DFT results

## pristine wurtzite ZnO(10-10), reaction InMe3 → InMe2* + Me* (dissociative adsorption), 1.34 nm² simulation cell
r2SCAN+rVV10 results
d(In–O) at the TS (bond formed): 2.22 Å
d(C–Zn) at the TS (bond formed): 2.18 Å
TS bond length of the In–C bond that is cleaved: 2.45 Å
lower bound on the magnitude of the imaginary frequency at the transition state: 335 1/cm